Ag2TlGaO4 [P-3m1] / MS-B86bl / formation energy per atom -0.6 eV atom⁻¹
Mg3Pt6CoNi2 [C2/m] / r2SCAN+rVV10 / formation energy per atom -0.5 eV atom⁻¹
SrTiPt [P4/nmm] / LDA / formation energy per atom -0.7 eV atom⁻¹
YFe2Ga2C [P4/mmm] / rMS-RPBEl / formation energy per atom -0.3 eV atom⁻¹
orthorhombic Rh2W [Cmcm, no. 63] / HSE (remark: doubtful: it includes the strain energy of another functional's geometry) / formation energy per atom -0.3 eV atom⁻¹
tetragonal WTiHfN3 [I4mm, no. 107] / WC (remark: doubtful: it includes the strain energy of another functional's geometry) / formation energy per atom -1.2 eV atom⁻¹
monoclinic V4C3 [C2/m, no. 12] / PET-MAD-S 1.6 (machine-learned potential) / formation energy per atom -0.6 eV atom⁻¹
tetragonal GaIr2Hf [I4/mmm, no. 139] / r²SCAN / formation energy per atom -0.9 eV atom⁻¹